Simulation summary

clean (111) surface of gold, Ti atom (in Cl3Ti; bonded to 3 Cl, and to 3 Au of the surface) of the adsorbed product of the step TiCl4 → TiCl3* + Cl*, adsorbate coverage of 0.86 per nm²
functional: r2SCAN ΔSCF on r2SCAN+rVV10 geometries
remark: not checked against measurements; the real surface's full reconstruction is left out; the product may have lower forms; less sure for a transition metal in a compound
shift in Ti 2p3/2 core ionisation energy (binding energy plus adsorbate-free surface work function) relative to titanium attached to 4 Cl in TiCl$_{4}$ gas: -4.13 eV
Ti 2p3/2 binding-energy shift excluding final-state relaxation, with the pre-adsorption surface work function added (reference: Ti bonded to 4 Cl in gas-phase TiCl$_{4}$): -0.44 eV
final-state (FS) term of the Ti 2p3/2 CLS (ref. Ti bound to 4 Cl in TiCl$_{4}$ gas, adsorbate-free surface WF added): -3.69 eV

p(2×2)-O/Ir(111) (0.25 ML, fcc hollow), Ti atom (in I3Ti; bonded to 3 I, and to O and 2 Ir of the surface) of reacted TiI4 (split into I3Ti (on Ir and O) and I (on Ir)), adsorbate coverage of 0.98 per nm²
functional: PBEsol ΔSCF on r2SCAN+rVV10 geometries
remark: not checked against measurements; other products may be lower; less sure for a transition metal in a compound
core-level Ti 2p3/2 binding-energy shift (relative to Ti bonded to 4 I in gaseous titanium tetraiodide, after adding the adsorbate-free surface's work function): -2.12 eV